DFT results

DFT (PBE) run on germanium(II) sulfide (GeS), 2D form, -1.2% in-plane biaxial strain (remark: doubtful: it relaxed to a cell whose proportions differ from the given one's by over 8%) finished: harmonic mean of the directional hole effective masses = 0.318 mₑ, strain energy = 2.399 meV atom⁻¹, average in-plane stress (tensile positive) = -0.634 N/m
r2SCAN meta-GGA run on In2GeSiO7 (Cm) (remark: doubtful) finished: harmonic mean of the directional hole effective masses = 2.421 mₑ
revTPSS run on defect chalcopyrite cadmium selenogallate, (001) plane strained biaxially by -1.5% finished: harmonic mean of the directional hole effective masses = 0.312 mₑ
mBJ run on YSc2Ga2N5 (R-3m) finished: harmonic mean of the directional hole effective masses = 0.830 mₑ
DFT (PBE) run on Al3AsSb2 (Imm2) finished: harmonic mean of the directional hole effective masses = 0.178 mₑ, Voigt–Reuss–Hill shear modulus = 31.81 GPa, aggregate Young's modulus Y (VRH) = 79.85 GPa
DFT-LDA run on HfGeTi2O8 (Pmm2), applied [010]–[001] shear of +0.75% finished: harmonic mean of the directional hole effective masses = 2.284 mₑ
DFT (PBE) run on PbTi2SnO6 (P4/mmm), at p = 4.5 GPa finished: harmonic mean of the directional hole effective masses = 0.406 mₑ
rev-vdW-DF2 run on Ba2ScNbO6 (Pmm2) finished: harmonic mean of the directional hole effective masses = 1.695 mₑ
DFT (PBE) run on rutile TiO2 (P42/mnm), +2.4% biaxial strain in the (110) plane, other dimensions held finished: harmonic mean of the directional hole effective masses = 3.514 mₑ, strain energy = 20.99 meV atom⁻¹, average in-plane stress (tensile positive) = 12.55 GPa [lab value: unstrained TiO2 (anatase, I41/amd): hole mass 0.8 m_e]
SCAN run on HfSnGe2O8 (Cmmm) finished: harmonic mean of the directional hole effective masses = 1.532 mₑ
PW91 run on Ga2AlAs3 (P3m1), (0001) plane strained biaxially by -1.2% finished: harmonic mean of the directional hole effective masses = 0.156 mₑ
DFT (PBEsol) run on Sn3V2O8, 2D form finished: harmonic mean of the directional hole effective masses = 1.366 mₑ
PBE+D4 run on ordered Cd0.2Hg0.2Zn0.6Te (Cm), uniaxially strained by +3% along [001] finished: harmonic mean of the directional hole effective masses = 0.109 mₑ, strain energy = 2.822 meV atom⁻¹, uniaxial stress σ (positive in tension) = 1.008 GPa
DFT (PBEsol) run on Ag2CdSiSe4 (I-4) finished: harmonic mean of the directional hole effective masses = 0.823 mₑ
r2SCAN meta-GGA run on GeZrO3 (Amm2) finished: harmonic mean of the directional hole effective masses = 0.845 mₑ
DFT (PBEsol) run on Y4O4SeTe (C2/m) finished: harmonic mean of the directional hole effective masses = 0.404 mₑ